Computed values

Within r2SCAN, harmonic, Li3LaAs2 (No. 164) is found to have an upper bound over lower bound of the lowest forbidden phonon frequency range (DFT-r2SCAN, 1 if there is none) of 1.16, a r²SCAN maximum phonon frequency ω_max of 430 cm^-1 and a r2SCAN-calculated lowest optical vibrational frequency at Γ (minus sign for imaginary modes) of 106 cm^-1.